{"formula": "Ga5Al3As6Sb2", "sg": "Pm", "case": "neutral Ga-on-Sb antisite (next to 1 Al and 3 Ga), 32-atom cell, from the pure elements", "xc": "N12", "remark": "doubtful", "formation energy [eV]": 1.41}
{"formula": "Y₈BTe₄S₃", "sg": "R3̄m", "case": "neutral V_Te (site 1 of 2), 32-atom simulation cell, with respect to the elemental phases", "xc": "r2SCAN", "formation energy [eV]": 3.94}
{"formula": "SnGe", "sg": "Cm", "case": "neutral V_Sn (next to 3 Ge and 1 Sn), 36-atom supercell, Ge-rich conditions", "xc": "HSE06", "remark": "doubtful: it includes the strain energy of another functional's geometry", "formation energy [eV]": 2.36}
{"formula": "Pd₂AuSn₄", "sg": "R3̄m", "case": "neutral Sn_Au, 28-atom simulation cell, with respect to the elemental phases", "xc": "r2SCAN+rVV10", "remark": "doubtful: it includes the strain energy of another functional's geometry", "formation energy [eV]": 0.51}
{"formula": "YIn3Te4", "sg": "R-3m", "case": "neutral Te vacancy (next to 3 In and 3 Y), 32-atom cell, from the pure elements", "xc": "TM", "remark": "doubtful: it includes the strain energy of another functional's geometry", "formation energy [eV]": 2.87}
{"formula": "Mg₂La₃Pt₂AuIn", "sg": "Amm2", "case": "neutral Laᵢ, 36-atom simulation cell, with respect to the elemental phases", "xc": "r2SCAN+SOC", "remark": "doubtful: it includes the strain energy of another functional's geometry", "formation energy [eV]": 2.97}
{"formula": "Sr₃Mg₃Ga₈", "sg": "C2/m", "case": "neutral Mg_Sr (site 1 of 2), 28-atom simulation cell, with respect to the elemental phases", "xc": "PET-OMAD-S (machine-learned potential)", "formation energy [eV]": 1.85}
{"formula": "Pd₂AuZn₃", "sg": "P4/mmm", "case": "neutral Zn_Pd, 24-atom simulation cell, with respect to the elemental phases", "xc": "HSE06", "remark": "doubtful: it includes the strain energy of another functional's geometry", "formation energy [eV]": 1.46}
{"formula": "Ba₂Au₃InGa₄", "sg": "P4̄m2", "case": "neutral V_Ba, 30-atom simulation cell, with respect to the elemental phases", "xc": "r2SCAN", "formation energy [eV]": 3.50}
{"formula": "ZnGaAlSe3Te", "sg": "P1", "case": "neutral Al-on-Zn antisite, 35-atom cell, from the pure elements", "xc": "MACE-MPA-0 (machine-learned potential)", "formation energy [eV]": -0.06}
{"formula": "InAl4As4Sb", "sg": "R3m", "case": "neutral In interstitial, 40-atom cell, from the pure elements", "xc": "PBEsol", "formation energy [eV]": 2.70}
{"formula": "Sn2GeSeTe2", "sg": "P3m1", "case": "neutral Se vacancy (next to 3 Ge and 3 Sn), 48-atom cell, from the pure elements", "xc": "HSE06", "remark": "doubtful: it includes the strain energy of another functional's geometry", "formation energy [eV]": 2.62}